ScVC$_2$ (space group R$\bar{3}$m) by DFT-PBE → ΔE$_f$ -0.51 eV atom⁻¹
As$_2$O$_3$ (space group P2$_1$/c), two-dimensional crystal, 1-layer by PBE+D3(BJ) → cleavage energy E$_{cl}$ 0.28 J m-2
epsilon-AuSn$_2$, (100) face, d$_{slab}$ = 7.1 Å by DFT-r2SCAN (remark: doubtful: it includes the strain energy of another functional's geometry) → γ$_{surf}$ 0.61 J m-2
TiHfCN (space group R3m) by DFT-r2SCAN → density of states N(E) averaged over approximately E$_F$ ± 0.4 eV 0.271 states/eV per atom